Relaxed structures from a DFT study of the step MoCl3* → MoCl2* + Cl* (earlier: MoCl5 dissociates at its bond to Cl, then the fragment gives Cl to the face) on bare W(110)

They can include metastable forms, forms that only their symmetry keeps from distorting, and reference structures, such as a clean host or a free molecule. Many lattices were held, and may come from another functional. Learned potentials proposed many of the starting structures, and made any amorphous part.

A slab (5 Cl, 1 Mo and 64 W atoms), relaxed in r2SCAN+rVV10 with the first 32 atoms held:
70
Lattice="10.9511 0 0 -3.6504 10.3248 0 0 0 19" pbc="T T F"
W 0.913 1.291 4.75
W 3.65 1.291 4.75
W 6.388 1.291 4.75
W 9.126 1.291 4.75
W 0 3.872 4.75
W 2.738 3.872 4.75
W 5.476 3.872 4.75
W 8.213 3.872 4.75
W -0.913 6.453 4.75
W 1.825 6.453 4.75
W 4.563 6.453 4.75
W 7.301 6.453 4.75
W -1.825 9.034 4.75
W 0.913 9.034 4.75
W 3.65 9.034 4.75
W 6.388 9.034 4.75
W 0 0 6.985
W 2.738 0 6.985
W 5.476 0 6.985
W 8.213 0 6.985
W -0.913 2.581 6.985
W 1.825 2.581 6.985
W 4.563 2.581 6.985
W 7.301 2.581 6.985
W -1.825 5.162 6.985
W 0.913 5.162 6.985
W 3.65 5.162 6.985
W 6.388 5.162 6.985
W -2.738 7.744 6.985
W 0 7.744 6.985
W 2.738 7.744 6.985
W 5.476 7.744 6.985
W 0.908 1.306 9.205
W 3.682 1.311 9.214
W 6.4 1.287 9.203
W 9.142 1.302 9.196
W 0.013 3.875 9.222
W 2.742 3.866 9.226
W 5.485 3.871 9.223
W 8.22 3.876 9.224
W 4.548 6.444 9.209
W 7.292 6.441 9.234
W -0.9 6.451 9.206
W 1.804 6.457 9.214
W -1.847 8.991 9.169
W 0.907 9.033 9.239
W 3.649 9.03 9.226
W 6.377 9.035 9.222
W 0.907 5.177 11.35
W 3.659 5.191 11.333
W -2.688 7.701 11.334
W -1.006 10.302 11.268
W 8.219 0.069 11.377
W -0.839 2.524 11.356
W 4.58 2.543 11.436
W 1.815 2.614 11.445
W 7.332 2.571 11.377
W -1.794 5.156 11.383
W 6.338 5.178 11.37
W 2.795 7.742 11.38
W 5.519 7.706 11.414
W 7.239 10.321 11.408
W 5.491 0.037 11.474
W 0.018 7.774 11.493
Mo 3.736 0.286 13.31
Cl 7.642 4.269 13.297
Cl 7.017 8.591 13.313
Cl 3.269 9.365 13.305
Cl 3.287 2.637 13.678
Cl 0.047 8.308 14.029

A slab (5 Cl, 1 Mo and 64 W atoms), relaxed in rev-vdW-DF2 with the first 32 atoms held:
70
Lattice="10.9511 0 0 -3.6504 10.3248 0 0 0 19" pbc="T T F"
W 0.913 1.291 4.75
W 3.65 1.291 4.75
W 6.388 1.291 4.75
W 9.126 1.291 4.75
W 0 3.872 4.75
W 2.738 3.872 4.75
W 5.476 3.872 4.75
W 8.213 3.872 4.75
W -0.913 6.453 4.75
W 1.825 6.453 4.75
W 4.563 6.453 4.75
W 7.301 6.453 4.75
W -1.825 9.034 4.75
W 0.913 9.034 4.75
W 3.65 9.034 4.75
W 6.388 9.034 4.75
W 0 0 6.985
W 2.738 0 6.985
W 5.476 0 6.985
W 8.213 0 6.985
W -0.913 2.581 6.985
W 1.825 2.581 6.985
W 4.563 2.581 6.985
W 7.301 2.581 6.985
W -1.825 5.162 6.985
W 0.913 5.162 6.985
W 3.65 5.162 6.985
W 6.388 5.162 6.985
W -2.738 7.744 6.985
W 0 7.744 6.985
W 2.738 7.744 6.985
W 5.476 7.744 6.985
W 0.908 1.306 9.216
W 3.682 1.31 9.226
W 6.399 1.286 9.216
W 9.14 1.302 9.206
W 0.012 3.876 9.233
W 2.742 3.867 9.237
W 5.485 3.871 9.231
W 8.22 3.875 9.232
W 4.548 6.444 9.218
W 7.293 6.441 9.243
W -0.9 6.452 9.218
W 1.805 6.459 9.227
W -1.846 8.993 9.177
W 3.648 9.03 9.233
W 6.377 9.036 9.229
W 0.906 9.035 9.25
W -1.012 10.303 11.293
W 8.217 0.062 11.398
W -0.842 2.529 11.379
W 7.334 2.574 11.399
W -1.796 5.15 11.408
W 0.906 5.176 11.377
W 3.657 5.19 11.358
W 6.335 5.179 11.392
W -2.682 7.699 11.358
W 2.799 7.746 11.403
W 5.518 7.708 11.426
W 7.237 10.319 11.427
W 5.486 0.036 11.494
W 4.581 2.546 11.456
W 1.812 2.617 11.466
W 0.021 7.771 11.513
Mo 3.736 0.298 13.35
Cl 7.628 4.278 13.334
Cl 7.018 8.589 13.342
Cl 3.242 9.387 13.349
Cl 3.288 2.655 13.697
Cl 0.031 8.306 14.041

A slab (5 Cl, 1 Mo and 64 W atoms), relaxed in PBEsol with the first 32 atoms held:
70
Lattice="10.9511 0 0 -3.6504 10.3248 0 0 0 19" pbc="T T F"
W 0.913 1.291 4.75
W 3.65 1.291 4.75
W 6.388 1.291 4.75
W 9.126 1.291 4.75
W 0 3.872 4.75
W 2.738 3.872 4.75
W 5.476 3.872 4.75
W 8.213 3.872 4.75
W -0.913 6.453 4.75
W 1.825 6.453 4.75
W 4.563 6.453 4.75
W 7.301 6.453 4.75
W -1.825 9.034 4.75
W 0.913 9.034 4.75
W 3.65 9.034 4.75
W 6.388 9.034 4.75
W 0 0 6.985
W 2.738 0 6.985
W 5.476 0 6.985
W 8.213 0 6.985
W -0.913 2.581 6.985
W 1.825 2.581 6.985
W 4.563 2.581 6.985
W 7.301 2.581 6.985
W -1.825 5.162 6.985
W 0.913 5.162 6.985
W 3.65 5.162 6.985
W 6.388 5.162 6.985
W -2.738 7.744 6.985
W 0 7.744 6.985
W 2.738 7.744 6.985
W 5.476 7.744 6.985
W 0.908 1.306 9.189
W 3.681 1.311 9.198
W 6.399 1.287 9.188
W 9.14 1.302 9.18
W 0.014 3.876 9.208
W 2.743 3.867 9.213
W 5.487 3.87 9.207
W 8.221 3.875 9.206
W 4.547 6.443 9.191
W 7.293 6.439 9.218
W -0.899 6.452 9.191
W 1.804 6.458 9.202
W -1.848 8.989 9.151
W 0.906 9.033 9.224
W 3.649 9.029 9.207
W 6.377 9.035 9.203
W -1.013 10.295 11.237
W 8.221 0.066 11.349
W -0.838 2.525 11.327
W 7.337 2.575 11.348
W 0.906 5.176 11.324
W 3.659 5.194 11.304
W 6.336 5.179 11.342
W -2.681 7.696 11.307
W 5.488 0.042 11.433
W 4.582 2.542 11.408
W 1.815 2.615 11.412
W -1.794 5.151 11.355
W 2.801 7.748 11.352
W 5.517 7.705 11.374
W 7.233 10.317 11.372
W 0.02 7.772 11.465
Cl 7.645 4.266 13.23
Cl 7.011 8.595 13.238
Cl 3.223 9.392 13.241
Mo 3.738 0.312 13.271
Cl 3.262 2.641 13.587
Cl 0.063 8.341 13.952

A slab (5 Cl, 1 Mo and 64 W atoms), relaxed in r2SCAN+rVV10 with the first 32 atoms held:
70
Lattice="10.9511 0 0 -3.6504 10.3248 0 0 0 19" pbc="T T F"
W 0.913 1.291 4.75
W 3.65 1.291 4.75
W 6.388 1.291 4.75
W 9.126 1.291 4.75
W 0 3.872 4.75
W 2.738 3.872 4.75
W 5.476 3.872 4.75
W 8.213 3.872 4.75
W -0.913 6.453 4.75
W 1.825 6.453 4.75
W 4.563 6.453 4.75
W 7.301 6.453 4.75
W -1.825 9.034 4.75
W 0.913 9.034 4.75
W 3.65 9.034 4.75
W 6.388 9.034 4.75
W 0 0 6.985
W 2.738 0 6.985
W 5.476 0 6.985
W 8.213 0 6.985
W -0.913 2.581 6.985
W 1.825 2.581 6.985
W 4.563 2.581 6.985
W 7.301 2.581 6.985
W -1.825 5.162 6.985
W 0.913 5.162 6.985
W 3.65 5.162 6.985
W 6.388 5.162 6.985
W -2.738 7.744 6.985
W 0 7.744 6.985
W 2.738 7.744 6.985
W 5.476 7.744 6.985
W 0.914 1.284 9.209
W 3.639 1.296 9.196
W 6.379 1.298 9.209
W 9.134 1.305 9.21
W 0.005 3.866 9.237
W 2.737 3.875 9.205
W 5.487 3.893 9.187
W 8.217 3.873 9.22
W 1.81 6.445 9.216
W -0.913 6.453 9.205
W 4.541 6.461 9.228
W 7.29 6.461 9.237
W -1.837 9.007 9.201
W 0.905 9.029 9.225
W 3.651 9.035 9.223
W 6.377 9.049 9.218
W 6.39 5.14 11.348
W -2.697 7.663 11.333
W 8.159 0.001 11.358
W 10.867 0.027 11.373
W 5.434 0.092 11.41
W -0.855 2.531 11.4
W 4.589 2.617 11.369
W 7.296 2.622 11.377
W 0.928 5.19 11.353
W 3.599 5.202 11.39
W 9.089 5.183 11.388
W 0.024 7.744 11.419
W 2.708 7.824 11.385
W -0.95 10.306 11.372
W 1.85 2.572 11.461
W 5.475 7.746 11.46
Mo 3.4 1.479 13.224
Cl 8.838 3.462 13.319
Cl 5.115 5.965 13.319
Cl 7.075 8.666 13.286
Cl 3.081 9.463 13.346
Cl -0.419 9.177 13.667

A slab (5 Cl, 1 Mo and 64 W atoms), relaxed in rev-vdW-DF2 with the first 32 atoms held:
70
Lattice="10.9511 0 0 -3.6504 10.3248 0 0 0 19" pbc="T T F"
W 0.913 1.291 4.75
W 3.65 1.291 4.75
W 6.388 1.291 4.75
W 9.126 1.291 4.75
W 0 3.872 4.75
W 2.738 3.872 4.75
W 5.476 3.872 4.75
W 8.213 3.872 4.75
W -0.913 6.453 4.75
W 1.825 6.453 4.75
W 4.563 6.453 4.75
W 7.301 6.453 4.75
W -1.825 9.034 4.75
W 0.913 9.034 4.75
W 3.65 9.034 4.75
W 6.388 9.034 4.75
W 0 0 6.985
W 2.738 0 6.985
W 5.476 0 6.985
W 8.213 0 6.985
W -0.913 2.581 6.985
W 1.825 2.581 6.985
W 4.563 2.581 6.985
W 7.301 2.581 6.985
W -1.825 5.162 6.985
W 0.913 5.162 6.985
W 3.65 5.162 6.985
W 6.388 5.162 6.985
W -2.738 7.744 6.985
W 0 7.744 6.985
W 2.738 7.744 6.985
W 5.476 7.744 6.985
W 0.915 1.286 9.221
W 3.64 1.295 9.21
W 6.381 1.298 9.219
W 9.135 1.304 9.221
W 0.003 3.867 9.247
W 2.735 3.875 9.216
W 5.485 3.891 9.197
W 8.216 3.874 9.228
W 1.81 6.445 9.228
W -0.914 6.453 9.216
W 4.541 6.461 9.237
W 7.29 6.46 9.244
W -1.837 9.008 9.209
W 0.907 9.029 9.236
W 3.65 9.036 9.229
W 6.376 9.048 9.227
W 8.16 0 11.379
W 10.869 0.027 11.399
W 5.428 0.097 11.434
W -0.851 2.529 11.423
W 4.587 2.623 11.394
W 7.298 2.621 11.4
W 6.391 5.135 11.37
W 0.923 5.191 11.378
W 3.598 5.207 11.412
W 9.09 5.179 11.414
W -2.696 7.664 11.356
W 0.026 7.744 11.447
W 2.711 7.824 11.407
W -0.956 10.301 11.391
W 1.851 2.577 11.488
W 5.474 7.746 11.465
Mo 3.409 1.466 13.249
Cl 7.075 8.666 13.318
Cl 8.851 3.458 13.356
Cl 5.119 5.949 13.354
Cl 3.077 9.469 13.375
Cl -0.419 9.123 13.683

A slab (5 Cl, 1 Mo and 64 W atoms), relaxed in PBEsol with the first 32 atoms held:
70
Lattice="10.9511 0 0 -3.6504 10.3248 0 0 0 19" pbc="T T F"
W 0.913 1.291 4.75
W 3.65 1.291 4.75
W 6.388 1.291 4.75
W 9.126 1.291 4.75
W 0 3.872 4.75
W 2.738 3.872 4.75
W 5.476 3.872 4.75
W 8.213 3.872 4.75
W -0.913 6.453 4.75
W 1.825 6.453 4.75
W 4.563 6.453 4.75
W 7.301 6.453 4.75
W -1.825 9.034 4.75
W 0.913 9.034 4.75
W 3.65 9.034 4.75
W 6.388 9.034 4.75
W 0 0 6.985
W 2.738 0 6.985
W 5.476 0 6.985
W 8.213 0 6.985
W -0.913 2.581 6.985
W 1.825 2.581 6.985
W 4.563 2.581 6.985
W 7.301 2.581 6.985
W -1.825 5.162 6.985
W 0.913 5.162 6.985
W 3.65 5.162 6.985
W 6.388 5.162 6.985
W -2.738 7.744 6.985
W 0 7.744 6.985
W 2.738 7.744 6.985
W 5.476 7.744 6.985
W 0.914 1.285 9.194
W 3.64 1.296 9.179
W 6.381 1.299 9.194
W 9.134 1.305 9.195
W 0.005 3.867 9.223
W 2.736 3.875 9.19
W 5.486 3.893 9.172
W 8.217 3.874 9.202
W 1.81 6.444 9.202
W -0.912 6.452 9.19
W 4.54 6.462 9.211
W 7.289 6.46 9.219
W -1.839 9.005 9.183
W 0.905 9.028 9.211
W 3.65 9.036 9.206
W 6.375 9.049 9.2
W 8.157 0 11.333
W 10.862 0.02 11.345
W 4.59 2.627 11.341
W 6.394 5.137 11.319
W 0.928 5.193 11.325
W -2.693 7.658 11.303
W -0.962 10.297 11.334
W 5.42 0.106 11.379
W -0.847 2.524 11.367
W 1.861 2.568 11.434
W 7.302 2.627 11.351
W 3.6 5.214 11.358
W 9.09 5.177 11.36
W 0.026 7.741 11.394
W 5.473 7.749 11.421
W 2.709 7.827 11.359
Mo 3.423 1.449 13.172
Cl 5.115 5.967 13.249
Cl 7.072 8.658 13.22
Cl 8.849 3.458 13.251
Cl 3.059 9.481 13.271
Cl -0.413 9.153 13.582
